DFT results

Crystal & Symmetry & System & Theory & Remark & Result \\
\hline
monoclinic TaCu & C2/m & -1% biaxial strain in the (010) plane & MACE-MPA-0 (machine-learned potential) & - & E$_{strained}$ − E$_{unstrained}$ 1.930 meV per atom; average in-plane stress (tensile positive) -2.060 GPa \\
inverse spinel MgGa2O4 & Imma & -2.4% uniaxial strain along [010], other dimensions held & r2SCAN & - & E$_{strained}$ − E$_{unstrained}$ 6.744 meV per atom; applied uniaxial stress (σ > 0 for tension) -9.097 GPa \\
trigonal HfTiNbN$_3$ & P3m1 & -2.4% biaxial strain in the (0001) plane & PET-MAD-S 1.6 (machine-learned potential) & - & E$_{strained}$ − E$_{unstrained}$ 12.30 meV per atom; average in-plane stress (tensile positive) -7.759 GPa \\
rhombohedral GaAlO$_3$ & R3c & +2.4% biaxial strain in the (0001) plane & PET-OMat-S (machine-learned potential) & - & E$_{strained}$ − E$_{unstrained}$ 15.63 meV per atom; average in-plane stress (tensile positive) 10.78 GPa \\
monoclinic cupric fluoride & P2$_1$/c & -4.5% uniaxial strain along [001], other dimensions held & MACE-MPA-0 (machine-learned potential) & not the ground state & E$_{strained}$ − E$_{unstrained}$ 9.891 meV per atom; applied uniaxial stress (σ > 0 for tension) -5.601 GPa \\
Cu2PbSnTe4 & I-4 & +2.4% biaxial strain in the (100) plane, other dimensions held & SevenNet-0 (machine-learned potential) & - & E$_{strained}$ − E$_{unstrained}$ 8.291 meV per atom; average in-plane stress (tensile positive) 1.538 GPa \\
hexagonal MgCr$_6$Al$_2$GaAs$_3$ & P-6m2 & -0.5% biaxial strain in the (0001) plane & PET-OMAD-S (machine-learned potential) & - & E$_{strained}$ − E$_{unstrained}$ 0.787 meV per atom; average in-plane stress (tensile positive) -1.859 GPa \\
cubic perovskite CsCaCl3 & Pm-3m & +3% biaxial strain in the (110) plane, other dimensions held & r2SCAN+rVV10 & - & E$_{strained}$ − E$_{unstrained}$ 11.10 meV per atom; average in-plane stress (tensile positive) 1.779 GPa \\
perovskite BaZrS3 & Pnma & -4.5% biaxial strain in the (010) plane, other dimensions held & PET-OMat-S (machine-learned potential) & - & E$_{strained}$ − E$_{unstrained}$ 54.52 meV per atom; average in-plane stress (tensile positive) -8.297 GPa \\
monoclinic SnSiO$_4$ & C2/m & +2% biaxial strain in the (100) plane & MACE-MPA-0 (machine-learned potential) & - & E$_{strained}$ − E$_{unstrained}$ 2.880 meV per atom; average in-plane stress (tensile positive) 1.099 GPa \\
InGaAl2Se6 & R3 & +2% uniaxial strain along [11-20] & PBE & - & E$_{strained}$ − E$_{unstrained}$ 2.190 meV per atom; applied uniaxial stress (σ > 0 for tension) 1.565 GPa \\
Ag3Cu3In2 & Pmm2 & -2% uniaxial strain along [100] & PET-OMat-S (machine-learned potential) & doubtful: it relaxed to a cell whose proportions differ from the given one's by over 8% & E$_{strained}$ − E$_{unstrained}$ 1.872 meV per atom; applied uniaxial stress (σ > 0 for tension) -1.744 GPa \\
Al2O3 & R3m & +1.6% uniaxial strain along [0001] & PET-MAD-S 1.6+D3(BJ) (machine-learned potential) & - & E$_{strained}$ − E$_{unstrained}$ 2.728 meV per atom; applied uniaxial stress (σ > 0 for tension) 6.130 GPa \\
trigonal Sc$_2$GeSb$_2$Se$_7$ & P-3m1 & -0.75% biaxial strain in the (0001) plane & rev-vdW-DF2 & - & E$_{strained}$ − E$_{unstrained}$ 0.930 meV per atom; average in-plane stress (tensile positive) -0.761 GPa \\
Sn2Ge2SeSTe2 & Pm & +1.5% biaxial strain in the (001) plane & rev-vdW-DF2 & doubtful & E$_{strained}$ − E$_{unstrained}$ 5.206 meV per atom \\
orthorhombic In$_2$GaAlSbAs$_3$ & Pmm2 & -2% uniaxial strain along [010] & PW91 & - & E$_{strained}$ − E$_{unstrained}$ 2.685 meV per atom; applied uniaxial stress (σ > 0 for tension) -1.558 GPa \\
orthorhombic In$_3$GaTe$_2$Se$_2$ & F222 & -1% uniaxial strain along [001] & r2SCAN & - & E$_{strained}$ − E$_{unstrained}$ 0.373 meV per atom; applied uniaxial stress (σ > 0 for tension) -0.355 GPa \\
tetragonal MoWO$_6$ & P4mm & +2.25% biaxial strain in the (001) plane & PBEsol & - & E$_{strained}$ − E$_{unstrained}$ 18.57 meV per atom; average in-plane stress (tensile positive) 9.697 GPa \\
tetragonal W$_3$MoO$_{12}$ & P4 & -1.2% biaxial strain in the (100) plane & PET-MAD-S 1.6 (machine-learned potential) & - & E$_{strained}$ − E$_{unstrained}$ 2.125 meV per atom; average in-plane stress (tensile positive) -2.098 GPa \\
SnGeSi2O8 & Pm & -2% biaxial strain in the (001) plane & PBEsol & - & E$_{strained}$ − E$_{unstrained}$ 9.309 meV per atom; average in-plane stress (tensile positive) -7.753 GPa \\
marcasite-type ruthenium diantimonide & Pnnm & +2% biaxial strain in the (001) plane, other dimensions held & TPSS & - & E$_{strained}$ − E$_{unstrained}$ 17.31 meV per atom; average in-plane stress (tensile positive) 6.251 GPa \\
monoclinic Pb$_3$CdSe$_4$ & C2/m & +3% biaxial strain in the (100) plane, other dimensions held & rSCAN & - & E$_{strained}$ − E$_{unstrained}$ 17.11 meV per atom; average in-plane stress (tensile positive) 3.060 GPa \\
rhombohedral Pb$_3$Sn$_2$S$_2$Se$_3$ & R3m & +3% biaxial strain in the (001) plane, other dimensions held & PBEsol & - & E$_{strained}$ − E$_{unstrained}$ 14.39 meV per atom; average in-plane stress (tensile positive) 2.554 GPa \\
monoclinic FeNiB$_2$ & P2$_1$/m & -0.8% uniaxial strain along [001] & PBEsol & - & E$_{strained}$ − E$_{unstrained}$ 0.111 meV per atom; applied uniaxial stress (σ > 0 for tension) -1.543 GPa \\